Calculated properties

Crystal; Case; Method; Remark; ¹⁷O NMR quadrupolar coupling parameter C_Q [MHz]
amorphous phase of InGaZnO4 (3 K/ps quench); "O atom (bonded to 2 In and 1 Zn; 3.26 Å from the defect) at an O vacancy (charge 0; the missing O was bonded to 1 In, 1 Ga and 2 Zn; nearest metals Ga at 1.6 Å, Zn at 1.9 Å, Zn at 2.5 Å, In at 2.5 Å and Ga at 3.5 Å)"; HSE06 on r2SCAN geometries; "such values missed their lab check; a learned potential made the glass"; 5.81